DFT results

cubic K3BiTe3 (#198), light: 520, lifetime: 1, gap: HSE06, bands: semilocal | a photovoltaic cell's simulation (drift-diffusion, with HSE06's gap and AMSET on r2SCAN's bands) | laser power converter efficiency at a wavelength of 520 nm 37.7 % | open-circuit voltage under 520 nm laser illumination 1.20 V | short-circuit current density Jsc normalized to laser irradiance at 520 nm 379 mA/W | FF (laser, λ = 520 nm) 83 %